| Crystal | Space group | System | Method | Remark | Result |
|---|---|---|---|---|---|
| α-BeO | - | N interstitial, in the lowest-energy configuration along its migration path | PBEsol | not checked against measurements | Ω_rel for q = -3 with EF at the valence-band maximum 23.2 Å^3; defect relaxation volume in charge state -3 at EF = E_CBM 0.1 Å^3 |
| α-Al2O3 | R-3c | C on O's site next to Hf on Al's site, in its lowest form at each charge | HSE06 | not checked against measurements | V_rel (q = 0) 15.4 Å^3 |
| TiAlN2 | I41/amd | Ar migration by the interstitial mechanism, at rest Ar takes a site of N and pushes that atom out, at the highest saddle for diffusion within the (001) plane, Ar next to 2 Al and 4 N and 2 Ti, host Al/N displaced off the lattice sites | r2SCAN | rough, from a coarse k-mesh | Ω_rel 29.4 Å^3 |
| zincblende ZnS | No. 216 | Pt interstitial, in the lowest-energy configuration along its migration path | PBEsol | not checked against measurements | V_rel (q = 0) 21.4 Å^3 |
| monoclinic HfO2 | - | complex of a N-on-O substitution and a S-on-O substitution, energetically preferred configuration in each charge state | r2SCAN | not checked against measurements | Ω_rel for q = -1 with EF at the valence-band maximum 6.5 Å^3; defect relaxation volume in charge state -1 at EF = E_CBM 5.7 Å^3; ∂E^f/∂ε_biax, (001) plane, tensile ε > 0, q = -1, EF = VBM -327 meV/%; dE_f/dε (uniaxial stress ∥ [100], tensile ε > 0, q = -1, EF = E_VBM) -68 meV/% |
| GaSb | - | Si-on-Sb substitution, energetically preferred configuration in each charge state | r2SCAN | not checked against measurements | Ω_rel for q = -1 with EF at the valence-band maximum -16.9 Å^3; defect relaxation volume in charge state -1 at EF = E_CBM -39.5 Å^3; ∂E^f/∂ε_biax, (001) plane, tensile ε > 0, q = -1, EF = VBM 65 meV/%; dE_f/dε (uniaxial stress ∥ [110], tensile ε > 0, q = -1, EF = E_VBM) 32 meV/% |
| Au | - | complex of a substitutional Mg atom and a lattice vacancy, in the lowest-energy configuration along its migration path | r2SCAN | a rival form or path lies close; the same calculation in PBEsol missed its lab check | Ω_rel -8.6 Å^3 |
| Si | - | complex of a substitutional Ga atom and a substitutional Sn atom, energetically preferred configuration in each charge state | HSE06 | - | V_rel (q = 0) 14.9 Å^3; dE_f/dε for biaxial strain in the (001) plane, tension positive, q = 0 -115 meV/%; rate of change of the formation energy with uniaxial-stress tensile strain along [110], q = 0, lowest value over orientations -81 meV/%; strain derivative of the defect formation energy for uniaxial stress along [110] (tensile strain positive), charge state 0, maximum over defect orientations -26 meV/% |
| rutile SnO2 | P42/mnm | In on Sn's site next to In on Sn's site, in its lowest form at each charge | DD-r2SCAN | not checked against measurements | Ω_rel for q = -1 with EF at the valence-band maximum 9.7 Å^3; defect relaxation volume in charge state -1 at EF = E_CBM 1.1 Å^3 |
| GaN | - | complex of a Mg-on-Ga substitution and a Li interstitial, energetically preferred configuration in each charge state | r2SCAN | not checked against measurements | V_rel (q = 0) 6.9 Å^3; dE_f/dε for biaxial strain in the (001) plane, tension positive, q = 0 -154 meV/%; rate of change of the formation energy with uniaxial-stress tensile strain along [100], q = 0, lowest value over orientations -57 meV/%; strain derivative of the defect formation energy for uniaxial stress along [100] (tensile strain positive), charge state 0, maximum over defect orientations -42 meV/% |
| Ta2N | No. 162 | He_i diffusion, highest saddle point along the three-dimensional migration path, He adjacent to 4 Ta and 3 N | r2SCAN | rough, from a coarse k-mesh | Ω_rel 5.9 Å^3 |
| GaP | - | complex of a N-on-P substitution and a Ga vacancy, energetically preferred configuration in each charge state | DD-r2SCAN | not checked against measurements | Ω_rel for q = -2 with EF at the valence-band maximum -23.0 Å^3; defect relaxation volume in charge state -2 at EF = E_CBM -17.3 Å^3; (dE_f/dε_∥)_min over orientations, (001) biaxial strain, tension positive, q = -2, EF = E_VBM 123 meV/%; upper bound over defect orientations of the formation energy change per unit tensile biaxial strain in the (001) plane, charge -2, Fermi level at VBM 162 meV/%; minimum ∂E_form/∂ε over orientations, uniaxial tension along [110] with lateral relaxation, charge state -2, Fermi level at Ev 34 meV/%; strain coefficient of the formation energy (tension positive) for uniaxial loading along [110] with free lateral relaxation, most positive over orientations, charge -2, Fermi level at EV 125 meV/% |
| 4H-SiC | - | complex of a Si vacancy and a F interstitial, energetically preferred configuration in each charge state | HSE06 | not checked against measurements | Ω_rel for q = -2 with EF at the valence-band maximum 9.0 Å^3; defect relaxation volume in charge state -2 at EF = E_CBM 8.2 Å^3; ∂E^f/∂ε_biax, (001) plane, tensile ε > 0, q = -2, EF = VBM -147 meV/%; minimum ∂E_form/∂ε over orientations, uniaxial tension along [100] with lateral relaxation, charge state -2, Fermi level at Ev -74 meV/%; strain coefficient of the formation energy (tension positive) for uniaxial loading along [100] with free lateral relaxation, most positive over orientations, charge -2, Fermi level at EV -50 meV/% |
| HfZrO4 | Pc | La on Hf's site next to Y on Zr's site, an ordered alloy, in its lowest form at each charge | HSE06 | the pair may not be bound; not checked against measurements | Ω_rel for q = -2 with EF at the valence-band maximum 21.9 Å^3; defect relaxation volume in charge state -2 at EF = E_CBM 18.4 Å^3; ∂E^f/∂ε_biax, (001) plane, tensile ε > 0, q = -2, EF = VBM -378 meV/%; dE_f/dε (uniaxial stress ∥ [100], tensile ε > 0, q = -2, EF = E_VBM) -65 meV/% |
| GaAs | - | Os-on-Ga substitution, energetically preferred configuration in each charge state | HSE06 | - | V_rel (q = 0) -2.8 Å^3; biaxial strain coefficient of the defect formation energy ((001) plane, tensile positive), lowest value over all orientations, charge state 0 -19 meV/%; largest (most positive or least negative) strain derivative of the formation energy among defect orientations, (001) biaxial tension, q = 0 32 meV/%; rate of change of the formation energy with uniaxial-stress tensile strain along [110], q = 0, lowest value over orientations -39 meV/%; strain derivative of the defect formation energy for uniaxial stress along [110] (tensile strain positive), charge state 0, maximum over defect orientations 21 meV/% |
| monoclinic ZrO2 | P21/c | Y on Zr's site next to interstitial H, in its lowest form at each charge | r2SCAN | not checked against measurements | V_rel (q = 0) 6.2 Å^3; dE_f/dε for biaxial strain in the (001) plane, tension positive, q = 0 -147 meV/%; strain derivative of the defect formation energy under uniaxial tension along [100], charge state 0 -38 meV/% |
| monoclinic Ga2O3 | - | complex of a C-on-O substitution and the Ga self-interstitial, energetically preferred configuration in each charge state | HSE06 | not checked against measurements | Ω_rel for q = +3 with EF at the valence-band maximum 21.2 Å^3; defect relaxation volume in charge state +3 at EF = E_CBM 43.4 Å^3; ∂E^f/∂ε_biax, (001) plane, tensile ε > 0, q = +3, EF = VBM -450 meV/%; dE_f/dε (uniaxial stress ∥ [100], tensile ε > 0, q = +3, EF = E_VBM) -145 meV/% |
| ZnO | - | Nb-on-Zn substitution, energetically preferred configuration in each charge state | r2SCAN | not checked against measurements | Ω_rel for q = +3 with EF at the valence-band maximum 19.7 Å^3; defect relaxation volume in charge state +3 at EF = E_CBM 24.6 Å^3; ∂E^f/∂ε_biax, (001) plane, tensile ε > 0, q = +3, EF = VBM -273 meV/%; dE_f/dε (uniaxial stress ∥ [100], tensile ε > 0, q = +3, EF = E_VBM) -72 meV/% |
| AlN | - | complex of a Li-on-Al substitution and a Mg-on-Al substitution, energetically preferred configuration in each charge state | HSE06 | not checked against measurements | Ω_rel for q = -1 with EF at the valence-band maximum 9.2 Å^3; defect relaxation volume in charge state -1 at EF = E_CBM 2.2 Å^3; ∂E^f/∂ε_biax, (001) plane, tensile ε > 0, q = -1, EF = VBM -341 meV/%; minimum ∂E_form/∂ε over orientations, uniaxial tension along [100] with lateral relaxation, charge state -1, Fermi level at Ev -144 meV/%; strain coefficient of the formation energy (tension positive) for uniaxial loading along [100] with free lateral relaxation, most positive over orientations, charge -1, Fermi level at EV -110 meV/% |
| CuAu-I ordered InGaAs2 | No. 115 | complex of a Be-on-Ga substitution and a Te-on-As substitution, ordered alloy, ground-state structure in each charge state | HSE06 | not checked against measurements | V_rel (q = 0) -1.2 Å^3; dE_f/dε for biaxial strain in the (001) plane, tension positive, q = 0 5 meV/%; formation energy change per unit tensile strain under uniaxial stress along [100] (tetragonal axes), lowest value over orientations, q = 0 -6 meV/%; max ∂E_form/∂ε for uniaxial stress along tetragonal [100], tension positive, maximum taken over orientations, charge state q = 0 12 meV/% |
| Ni2Al3 | P-3m1 | interstitial Br, another low site, Br next to 6 Al and 1 Ni, host Ni displaced off the lattice sites, 0.78 Å from the nearest ideal Ni site | r2SCAN | rough, from a coarse k-mesh | Ω_rel 19.4 Å^3 |
| cubic BAs | - | complex of a Si-on-B substitution and a B vacancy, in the lowest-energy configuration along its migration path | HSE06 | not checked against measurements | Ω_rel for q = -2 with EF at the valence-band maximum 11.0 Å^3; defect relaxation volume in charge state -2 at EF = E_CBM 13.2 Å^3 |
| Ta2AlC | No. 194 | B_i diffusion, kick-out configuration with B in place of C at the energy minimum, taken at the highest saddle for 3D migration, with 2 C and 1 Ta around B | r2SCAN | rough, from a coarse k-mesh | Ω_rel 8.8 Å^3 |
| bixbyite In2O3 | No. 206 | complex of a F-on-O substitution and a Zn-on-In substitution, energetically preferred configuration in each charge state | DD-r2SCAN | not checked against measurements | V_rel (q = 0) -2.4 Å^3; biaxial strain coefficient of the defect formation energy ((001) plane, tensile positive), lowest value over all orientations, charge state 0 18 meV/%; largest (most positive or least negative) strain derivative of the formation energy among defect orientations, (001) biaxial tension, q = 0 35 meV/%; rate of change of the formation energy with uniaxial-stress tensile strain along [110], q = 0, lowest value over orientations -3 meV/%; strain derivative of the defect formation energy for uniaxial stress along [110] (tensile strain positive), charge state 0, maximum over defect orientations 25 meV/% |